Computed values

| Formula | Space group | System | Theory | Remark | Result | measured |
|---|---|---|---|---|---|---|
| fcc Mg | - | - | r2SCAN | - | mean density of states in a window of roughly ±0.2 eV centred on E_F 0.432 states/eV per atom; average band velocity magnitude at E_F 11.77 10⁵ m/s; modulus of rigidity (Hill average) 16.12 GPa; VRH Young's modulus 42.55 GPa; elastic stiffness c11 47.87 GPa; elastic stiffness c12 35.19 GPa | Mg (P63/mmc): Young's modulus = 45 GPa (soft); Mg (hcp, P63/mmc): shear modulus = 17 GPa |
| Ag | Fm-3m, cubic | - | PBE | - | mean density of states in a window of roughly ±0.2 eV centred on E_F 0.262 states/eV per atom; average band velocity magnitude at E_F 14.23 10⁵ m/s | - |
| CuCrSeTe | P3m1, trigonal | +0.8% axial strain in the [0001] direction | PBEsol | - | mean density of states in a window of roughly ±0.2 eV centred on E_F 0.272 states/eV per atom; average band velocity magnitude at E_F 3.292 10⁵ m/s; near-E_F spin polarization 67.93 %; largest local magnetic moment (spin contribution) 2.927 μ_B; E_strained − E_unstrained 0.177 meV atom⁻¹ | - |
| Pd2SrAs2 | I4/mmm, tetragonal | (001) plane strained biaxially by +3%, remaining dimensions unchanged | PBE | doubtful: the k-mesh, or the interpolation on it, may be too coarse | mean density of states in a window of roughly ±0.2 eV centred on E_F 0.416 states/eV per atom | - |
| NiAl | R-3m | - | LDA | - | mean density of states in a window of roughly ±0.2 eV centred on E_F 0.405 states/eV per atom; average band velocity magnitude at E_F 6.286 10⁵ m/s | - |
| Nb2TaZrN4 | Pmm2, orthorhombic | (001) plane strained biaxially by +2.4%, remaining dimensions unchanged | PBEsol | - | mean density of states in a window of roughly ±0.2 eV centred on E_F 0.373 states/eV per atom; E_strained − E_unstrained 27.77 meV atom⁻¹; average in-plane stress (tensile positive) 16.68 GPa | - |
| CuAl3 | C2/m | - | r2SCAN | - | mean density of states in a window of roughly ±0.2 eV centred on E_F 0.332 states/eV per atom | - |
| HfVMn | Imma | -1% uniaxial strain along [001] | WC | - | mean density of states in a window of roughly ±0.2 eV centred on E_F 0.679 states/eV per atom; E_strained − E_unstrained 0.780 meV atom⁻¹; uniaxial stress (tension positive) -1.462 GPa | - |
| CuPdTi2 | Pmm2, orthorhombic | - | PBEsol | - | mean density of states in a window of roughly ±0.2 eV centred on E_F 1.057 states/eV per atom; average band velocity magnitude at E_F 2.502 10⁵ m/s | - |
| TiWVC2 | R3m | - | r2SCAN | - | mean density of states in a window of roughly ±0.2 eV centred on E_F 0.414 states/eV per atom | - |
| InPdAg2Au | R3m, rhombohedral | -1.2% (0001) biaxial strain | LDA | - | mean density of states in a window of roughly ±0.2 eV centred on E_F 0.309 states/eV per atom | - |
| WSiC2 | P-4m2, tetragonal | - | LAK | - | mean density of states in a window of roughly ±0.2 eV centred on E_F 0.671 states/eV per atom; average band velocity magnitude at E_F 4.065 10⁵ m/s | - |
| CuCo | Cmmm, orthorhombic | P = 6 GPa | PBEsol | - | mean density of states in a window of roughly ±0.2 eV centred on E_F 0.995 states/eV per atom; average band velocity magnitude at E_F 3.313 10⁵ m/s; near-E_F spin polarization -65.81 %; largest local magnetic moment (spin contribution) 1.602 μ_B | - |
| Ti2TaSe6 | C2/m, monoclinic | - | r2SCAN+rVV10 | - | mean density of states in a window of roughly ±0.2 eV centred on E_F 0.409 states/eV per atom | - |
| SnBi2PbO6 | P4/mmm, tetragonal | - | r2SCAN | - | mean density of states in a window of roughly ±0.2 eV centred on E_F 0.155 states/eV per atom | - |
| AlGaNSb | Pmm2, orthorhombic | - | r2SCAN | - | mean density of states in a window of roughly ±0.2 eV centred on E_F 0.295 states/eV per atom; average band velocity magnitude at E_F 7.991 10⁵ m/s | - |